Calculated properties

Q: What does harmonic transition-state theory on r2SCAN+rVV10//rev-vdW-DF2 give for the reaction NHN* → NH* + N* on Ru(10-11) (remark: the same calculation in rev-vdW-DF2 missed its lab check on barriers)?
A: The log10 k_fwd (s⁻¹) at 200 °C is 8.0, the log10 k_fwd (s⁻¹) at 300 °C is 8.9, the log10 k_fwd (s⁻¹) at 400 °C is 9.6 and the base-10 logarithm of the per-site reverse rate constant in s⁻¹ at 300 °C and unit coverages is -8.0.